Simulation summary

BaLa$_{2}$PdO$_{5}$ in P4/mbm, ion: Cu, by: interstitial, directions: 1 / r2SCAN (on a learned potential's structures, which DFT didn't relax again where its forces were small, with any size correction from that potential's own relaxations) / copper interstitial migration energy along the most favorable pathway 0.848 eV
(100) Nb$_{4}$FeP surface in I422 / r2SCAN meta-GGA / surface energy per unit area 2.58 J m-2
(210) CsAg$_{2}$BiS$_{3}$ surface in P2$_{1}$/c / r2SCAN+rVV10 / surface energy per unit area 0.38 J m-2
monoclinic ZnWO$_{4}$ / r2SCAN+U, scaled to measurement / Mn²⁺ emission energy (r2SCAN+U) 1.72 eV